First-principles data

Formula	Symmetry	Case	Theory	Remark	Result
rhombohedral AlLaO3	-	V(Al)–V(O)	r2SCAN	the host may rearrange around v_Al–v_O(+3); the host may rearrange around v_Al–v_O(+2)	(3+/2+) thermodynamic transition level above the valence band edge -0.11 eV
Zr4N3(101) surface	I4/mmm, tetragonal	half a plane of Zr termination above ZrN	r2SCAN	-	electron work function 2.64 eV
CdMgSi2As4	I-4, tetragonal	point defect C(As), optimal growth conditions for forming the defect	r2SCAN with HSE06 band edges	-	formation energy with the Fermi level at midgap 2.12 eV
ZnGa0.75Al1.25O4	Fd-3m, cubic	statistically disordered mixed crystal	r2SCAN	-	E_mix 5.5 meV per atom; alloy interaction parameter 0.082 eV per shared site; calculated density 5.24 g/cc; deviation from Vegard's law, (V − V_Vegard)/V_Vegard 0.0 %
ZnCd4O5(11-20) surface	R3m, rhombohedral	ZnCd4O5 termination above ZnCd4O5, from the bulk band edges	HSE06	-	ionization energy 6.36 eV
monoclinic As2Se3	-	point defect H(i)	HSE06	-	(+/-) thermodynamic transition level above the valence band edge 1.17 eV; (+/-) thermodynamic transition level below the conduction band edge 0.90 eV
AlSr2GeP	P21/m, monoclinic	point defect N(Ge), optimal growth conditions for forming the defect	r2SCAN+rVV10 with HSE06 band edges	-	formation energy with the Fermi level at midgap 3.18 eV
VTa5C6	C2/m, monoclinic	neutral point defect Vac(Ta), lattice site 2a (0 0 0), μ_Ta at the Ta-rich limit	r2SCAN	-	formation energy 3.93 eV
NbMn2	P63/mmc	dilute Si solute	r2SCAN	it replaces Mn	enthalpy of dissolution per solute atom at saturation -0.02 eV; misfit volume ΔV -2.8 Å³ per solute atom
C20H14O2	P-1, triclinic	point defect V(C), 2i site, fractional coordinates 0.25, 0.27, 0.47, in equilibrium with the competing phases the host would decompose into	r2SCAN+rVV10 with HSE06 band edges	-	defect formation energy of the +1 charge state for EF at the valence band edge -0.22 eV; defect formation energy of the 0 charge state for EF at the valence band edge 0.04 eV
ScAgS2	P-3m1, trigonal	point defect P(S), optimal growth conditions for forming the defect	r2SCAN with HSE06 band edges	-	defect formation energy of the 0 charge state for EF at the valence band edge 2.62 eV; defect formation energy of the -1 charge state for EF at the valence band edge 3.12 eV
MgO	Fm-3m	N on O's site next to a vacancy of Mg	HSE06	N_O–v_Mg(+5) may not be converged; N_O–v_Mg can rearrange into a lower defect	total magnetic moment in charge state +5 0 μ_B
Cd4Te3Se(11-20) surface	R3m, rhombohedral	Cd4Te3Se termination above Cd4Te3Se	r2SCAN+rVV10	-	perpendicular relaxation of the outermost tellurium atoms away from the slab's central plane 0.34 Å; perpendicular relaxation of the outermost selenium atoms away from the slab's central plane -0.19 Å
VMg2N3	Cmc21, orthorhombic	point defect N(i)	HSE06	-	(+/0) thermodynamic transition level above the valence band edge 0.84 eV; donor ionization energy (+/0) 2.21 eV; acceptor ionization energy (0/-) 2.54 eV; (0/-) thermodynamic transition level below the conduction band edge 0.52 eV
ZnCd2MgSe4(102) surface	I-4, tetragonal	Se termination above MgCd2ZnSe3, from the bulk band edges	HSE06	-	ionization energy 6.45 eV
Nb2P4O15	P21, monoclinic	point defect Li(i)	r2SCAN with HSE06 band edges	-	zero-phonon line for hole capture in charge state 0 4.39 eV; Franck–Condon shift for hole capture at charge 0 0.50 eV; mean phonon energy of the q → q + 1 hole-capture transition with q = 0 108 meV; lower bound on the electron–phonon coupling strength (Huang–Rhys S) for hole capture at defect charge 0 4.6; classical hole capture barrier from the configuration coordinate diagram (initial charge 0) 7.51 eV; peak photon energy emitted if hole capture by the 0 charge state is radiative 3.88 eV